Computed values

With r²SCAN, we obtain for interstitial O near the interface of monoclinic HfO2(001) on amorphous SiO2 (5.1 Å into the monoclinic HfO2 from interface 2, bonded to 3 Hf + 1 O at charge +2, bonded to 3 Hf at charge -2) (remark: one site in one model; a metastable level in HSE06; not converged with the cell's size; the same calculation in HSE06 missed its lab check) a transition level above valence band of monoclinic HfO2 (+2/+1) of 0.26 eV.